{"compound": "C14 Be₂W", "method": "DFT-r2SCAN", "lattice constant a [Å]": 4.441, "lattice constant c [Å]": 7.304, "observed": "a = 4.446, c = 7.289 Å (MgZn2 type (C14), X-ray diffraction)"}
{"compound": "random bcc W0.5Ta0.5 alloy", "method": "DFT-r2SCAN", "mean Bader charge of Ta [e]": 0.44, "mean Bader charge of W [e]": -0.44}
{"compound": "gaseous CuCp(PMe3)", "system": "name: (cyclopentadienyl)(trimethylphosphine)copper", "method": "ωB97M-V without VV10//ωB97X-D3(BJ)", "remark": "not checked against measurements", "mean static electronic polarizability [Å³]": 21.5}
{"compound": "ZrHfO₄", "space_group": "Pc, #7", "system": "complex of an O vacancy defect and an interstitial H atom, polar orthorhombic phase, Hf and Zr in alternate (001) planes, charge -2, spin 1/2, on the O site with 1 Hf and 2 Zr at a mean 2.11 Å, about C1 symmetry, nucleus: O with 2 Hf at 2.02 to 2.08 Å and 1 Zr at 2.15 Å, 3.24 Å from the atom with the most spin", "method": "r²SCAN on HSE06 geometries", "quadrupole coupling eQVzz/h of ¹⁷O [MHz]": 1.71, "net spin on the atom (in its Voronoi cell) [electrons]": 0.051}
{"compound": "Si-O bond breaking by OH⁻(aq) in SiO₂ modeled as a Si(OH)₂F-OSi(OH)₃ cluster", "system": "2 extra explicit H2O, [etchant] = 1 M, associative pathway", "method": "r²SCAN-D4/SMD//B3LYP-D4", "remark": "this method missed its lab check", "Gibbs energy barrier at 25 °C (largest rise from the reactants or any minimum reached first) [kJ/mol]": 37.8, "log10 of the Eyring rate per bond in s⁻¹ (25 °C, 1 mol/L of etchant)": 6.2}
{"compound": "the Σ51 (551)[1-10] symmetric tilt grain boundary in fcc Au", "method": "DFT-r2SCAN", "remark": "not checked against measurements", "work of cleaving the perfect crystal on the boundary's planes [J/m²]": 2.09}
{"compound": "quartz (SiO₂)", "space_group": "P3₂21, #154", "system": "complex of B incorporated on the Si sublattice and Mg incorporated on the Si sublattice, charge 0, spin 1/2, about C1 symmetry, nucleus: Si with 4 O at 1.59 to 1.72 Å, 2.43 Å from the atom with the most spin", "method": "DD-PBE0 on HSE06 geometries", "remark": "the isotropic part lacks core polarization", "isotropic ²⁹Si hyperfine coupling a [MHz]": 12.6, "axial ²⁹Si hyperfine coupling b (A∥ = a + 2b) [MHz]": -0.62}
{"compound": "amorphous In-Ga-Zn oxide (In:Ga:Zn = 4:1:1)", "system": "O atom (neighbours Ga at 1.88 Å (which has 5 O), Ga at 1.94 Å (5 O), Zn at 2.13 Å (6 O), In at 2.49 Å (6 O)), defect-free, quenched sample 2, 1 eV broadening, energy scale calibrated to ZnO's measured peak", "method": "LAK with a full core hole on r²SCAN geometries", "remark": "not checked against measurements; a learned potential made the glass", "peak cross-section of the O K-edge absorption (1st of 3 peaks) [Mb]": 1.47, "peak cross-section of the O K-edge absorption (2nd of 3 peaks) [Mb]": 0.57, "peak cross-section of the O K-edge absorption (3rd of 3 peaks) [Mb]": 0.41}
{"compound": "zircon (ZrSiO₄)", "system": "Si vacancy defect, charge state -3, total spin 1/2, point group approx. Cs", "method": "DFT-HSE06", "remark": "this charge is never the stable one", "net spin on all the O atoms [electrons]": 1.00, "net spin on all the Si atoms [electrons]": 0.01, "net spin on all the Zr atoms [electrons]": -0.01}
{"compound": "low-density a-InGaZnO₄ model with ρ = 4.75 g·cm⁻³", "system": "In atom (neighbours O at 2.10, 2.10, 2.11, 2.19 and 2.20 Å; nearest metal In at 3.15 Å; 2.34 Å from the defect) at an O vacancy (charge +1; the missing O was bonded to 1 In, 2 Ga and 1 Zn; nearest metals Ga at 1.9 Å, Ga at 2.1 Å, In at 2.3 Å, Zn at 2.5 Å and Ga at 2.9 Å)", "method": "DFT-r2SCAN", "remark": "not checked against measurements; a learned potential made the glass; this method's Ga and In couplings were 30 to 70% too small in two measured radicals; the isotropic part lacks core polarization; this form is never the stable one in HSE06", "isotropic ¹¹⁵In hyperfine coupling [MHz]": 192, "principal ¹¹⁵In hyperfine value (smallest in size) [MHz]": 187, "principal ¹¹⁵In hyperfine value (middle in size) [MHz]": 188, "principal ¹¹⁵In hyperfine value (largest in size) [MHz]": 200}
{"compound": "5-layer stack of WS2 in AbA BcB CaC AcA BaB stacking", "system": "stacking order: bottom → top, anions: uppercase", "method": "HSE06 on r²SCAN+rVV10 geometries", "remark": "not checked against measurements", "theoretical band gap [eV]": 1.65}
{"compound": "gaseous HfCl3(dmp)", "system": "name: trichloro(3-dimethylaminopropyl)hafnium", "method": "ωB97X-D3(BJ)", "shortest Hf-Cl distance (center to ligand) [Å]": 2.358, "longest Hf-Cl distance (center to ligand) [Å]": 2.377, "Hf-C distance (center to ligand) [Å]": 2.223, "Hf-N distance [Å]": 2.404, "smallest C-Hf-Cl angle [degrees]": 92, "largest C-Hf-Cl angle [degrees]": 127}
{"compound": "gas-phase dissociative electron attachment e⁻ + Ge(tBu)Cl3 → Ge(tBu)Cl2⁻ + Cl", "method": "r²SCAN-D4//ωB97X-D3(BJ)", "remark": "not checked against measurements", "thermochemical threshold energy at 0 K [eV]": 1.21}
{"compound": "single gas-phase pair of neutral P and Nb atoms", "system": "most stable electronic state found", "method": "scalar-relativistic r²SCAN", "highest occupied orbital energy (0.5 Å apart) [eV]": -5.02, "highest occupied orbital energy (0.6 Å apart) [eV]": -4.71, "highest occupied orbital energy (0.7 Å apart) [eV]": -4.89, "highest occupied orbital energy (0.8 Å apart) [eV]": -5.31, "highest occupied orbital energy (0.9 Å apart) [eV]": -3.71, "highest occupied orbital energy (1 Å apart) [eV]": -3.60}
{"compound": "Al₃Ni₅", "space_group": "Cmmm, #65", "system": "with lattice parameters ordered a < b", "method": "r²SCAN + Boltzmann transport", "remark": "this method missed its lab check", "electron mean free path at 295 K, as ρλ over the phonon-limited resistivity (along a) [nm]": 9.93, "electron mean free path at 295 K, as ρλ over the phonon-limited resistivity (along b) [nm]": 9.85, "electron mean free path at 295 K, as ρλ over the phonon-limited resistivity (along c) [nm]": 10.1, "current-weighted electron mean free path at 295 K (along a) [nm]": 11.2, "current-weighted electron mean free path at 295 K (along b) [nm]": 10.9, "current-weighted electron mean free path at 295 K (along c) [nm]": 11.0}
{"compound": "HfO₂(-111) (monoclinic, clean surface)", "system": "F atom (bonded to C, and to Hf of the surface; one of 2 alike) of intact adsorbed octafluorocyclobutane, adsorbate coverage of 0.76 per nm²", "method": "r²SCAN+rVV10", "bond length F-C [Å]": 1.35, "bond length F-Hf (to the surface) [Å]": 2.66, "height above the adsorbate-free surface's top heavy atom [Å]": 1.6}